DFT results

- C at the (21-31) twin boundary in hcp Ru, substituting for Ru 1.4 Å from the boundary plane, one solute atom per 0.93 nm²: DFT-r2SCAN (remark: this method missed its lab check) segregation energy from interstitial solution in bulk ruthenium (negative when the solute is bound) -0.29 eV